Mg3NiO4 in Pm-3m, gap: HSE06, wavelength: 589, thickness: 500
functional: r2SCAN+U with independent particles and HSE06's gap, where absorption reaches 1 per μm
remark: by direct transitions alone, 0.40 eV above the indirect gap
photon energy at which the absorption coefficient reaches 1 μm⁻¹: 5.48 eV

orthorhombic Fe13 Pt3 in Amm2
functional: r2SCAN
shear elastic modulus: 64 GPa
elastic modulus (E): 173 GPa

HfTi3N4 in Cmmm
functional: r2SCAN
shear elastic modulus: 190 GPa
elastic modulus (E): 467 GPa

elpasolite Rb2KScF6 in Fm-3m
functional: r2SCAN
magnetic moment per atom: 0.0 Bohr magnetons per atom

Hf3Se in Cmcm, (130) surface
functional: r2SCAN
surface energy: 1.5 J/m²

orthorhombic Mo1 O3 Y1 in Pnma
functional: r2SCAN
calculated bandgap energy: 1.5 eV

tetragonal Hg1 Mg1 Te4 Zn2 in I4̄2m
functional: r2SCAN+rVV10
calculated bandgap energy: 1.5 eV

Ba3Bi2TeO9 in P-3c1, (0001) surface
functional: r2SCAN
surface energy: 0.6 J/m²